Calculated properties

[DFT-PBEsol] SrPbTi2O6 in Pmm2, +3% shear strain between [001] and [100]: lowest Γ-point phonon frequency excluding acoustic modes (imaginary reported as negative) = 62.45 cm^-1, ⟨ε∞⟩ = 6.569, directionally averaged long-wavelength refractive index = 2.563; vs measured: Pb0.5Sr0.5TiO3 (alloy): refractive index = 2.27 (film, at 532 nm)